crystal	case	functional	remark	result
amorphous InGaZnO4 with no adsorbates	band of the rock of CH3 bonded to Ga (2 modes per cell) at the reacting site after the step AlMe2* → AlMe* + Me* (earlier: AlMe3 monomer dissociates at its bond to Me), 1.2 nm² per periodic cell	r²SCAN+rVV10	not checked against measurements; one small patch, and a learned potential made the glass; the product may have lower forms	IR intensity per cell with the field normal to the surface 3.5 km/mol
hydroxylated (-111) surface of monoclinic HfO2 with 2.3 terminal OH/nm² and 2.3 bridging OH/nm²	band of the symmetric N-C stretch of CH3 bonded to N (one mode per cell) at the reacting site after the step O-H* + SiMe2(NMe2)2 → O-SiMe2(NMe2)* + HNMe2, 1.3 nm² per periodic cell	DFT (PBEsol)	not checked against measurements; the product may have lower forms; rough, from few k-points	IR intensity per cell summed over both in-plane directions 63 km/mol
Si(111), with one OH on each top Si atom	band of the O-H stretch of OH bonded to Si (5 modes per cell) at the reacting site before the step O-H* + SiMe3(NMe2) → O-SiMe3* + HNMe2, 1.2 nm² cell	DFT (PBEsol)	not checked against measurements; an idealized termination	IR intensity per cell with the field normal to the surface 73 km/mol
bare Ru(0001)	band of the scissor of CH2 bonded to C and Zn (one mode per cell) at the reacting site after the step ZnEt2 → ZnEt* + Et*, 1.0 nm² cell	r²SCAN+rVV10	not checked against measurements; the product may have lower forms	IR intensity per cell with the field normal to the surface 0.3 km/mol
β-Si3N4(0001) surface terminated with 6.0 NH2 and 6.0 NH per nm²	band of the antisymmetric N-H stretch of hydrogen-bonded NH2 bonded to Si (one mode per cell) at the reacting site after the step N-H* + Si(nPr)(OMe)3 → N-Si(nPr)(OMe)2* + MeOH, 1.5 nm² per periodic cell	r²SCAN+rVV10	not checked against measurements; the product may have lower forms	IR intensity per cell with the field normal to the surface 12 km/mol
amorphous SiO2 with 4.1 OH/nm²	band of the symmetric C-H stretch of CH3 bonded to N (2 modes per cell) at the reacting site before the step O-H* + (O)2Hf(NEtMe)2* → (O)3Hf(NEtMe)* + HNEtMe (earlier: Hf(NEtMe)4 binds at O-H and loses NEtMe as HNEtMe, then the grafted group loses NEtMe as HNEtMe to another O-H), 1.5 nm² per periodic cell	DFT (PBEsol)	not checked against measurements; one small patch, and a learned potential made the glass; rough, from few k-points	IR intensity per cell summed over both in-plane directions 74 km/mol
hydroxylated α-Al2O3(0001) with a bridging OH density of 15.3 nm⁻²	band of the rock of CH3 bonded to N (mixed with the bend of OH bonded to two Al; the 2nd highest in wavenumber of 3 such; 2 modes per cell) at the reacting site before the step O-H* + O-SiMe2(NMe2)* → (O)2SiMe2* + HNMe2 (earlier: SiMe2(NMe2)2 binds at O-H and loses NMe2 as HNMe2), 1.4 nm² per periodic cell	rev-vdW-DF2	not checked against measurements	IR intensity per cell with the field normal to the surface 2.9 km/mol
AlN(10-10) surface with each top-layer Al capped by one OH and each top-layer N by one H	band of the bend of OH bonded to Al and Hf (the lower in wavenumber of 2 such; one mode per cell) at the reacting site after the step O-H* + HfCl4 → O-HfCl3* + HCl, 0.9 nm² per periodic cell	DFT (PBEsol)	not checked against measurements; the product may have lower forms; less sure, as it couples to atoms that were held	IR intensity per cell with the field normal to the surface 16 km/mol
Ir(111), with a quarter layer of O in fcc hollows (2×2)	band of the bend of CH bonded to two C and Ru (mixed with the C-C stretch of CH bonded to two C and Ru; the 2nd highest in wavenumber of 6 such; one mode per cell) at the reacting site after the step Ru(EtCp)2 → C14H17Ru* + H* (Ru(EtCp)2 dissociates at a C-H bond of an ethyl's CH3), 1.0 nm² cell	rev-vdW-DF2	not checked against measurements; the product may have lower forms	IR intensity per cell with the field normal to the surface 0.1 km/mol
Al(111) (clean)	band of the skeletal bend at N bonded to Al, two C and Hf (mixed with the Hf-N stretch of N bonded to Al, two C and Hf; Al-N stretch of N bonded to Al, two C and Hf; the lower in wavenumber of 2 such; one mode per cell) at the reacting site after the step Hf(NMe2)4 → Hf(NMe2)3* + NMe2*, 1.1 nm² per periodic cell	rev-vdW-DF2	not checked against measurements; the product may have lower forms	IR intensity per cell with the field normal to the surface 1.5 km/mol
Cu(111) (clean)	band of the skeletal bend at C bonded to Mo and O (mixed with the skeletal bend at Mo bonded to five C and four Cu; the 2nd highest in wavenumber of 3 such; 4 modes per cell) at the reacting site after the step Mo(CO)6 → Mo(CO)5* + CO*, 0.9 nm² per periodic cell	rev-vdW-DF2	not checked against measurements; the product may have lower forms	IR intensity per cell with the field normal to the surface 4.2 km/mol
(110)-oriented germanium with hydrogen surface termination outside the reaction site	band of the antisymmetric B-H stretch of BH2 bonded to Ge (one mode per cell) at the reacting site after the step BH3(g) → BH2* + H* (at two bonded surface atoms (bare Ge and bare Ge)), 1.4 nm² per periodic cell	r²SCAN+rVV10	not checked against measurements; the product may have lower forms	IR intensity per cell with the field normal to the surface 3.3 km/mol